DFT results

- gaseous CH3C(O)CH2: ωB97M-V//ωB97X-D3(BJ) (remark: not checked against measurements) adiabatic electron affinity 1.69 eV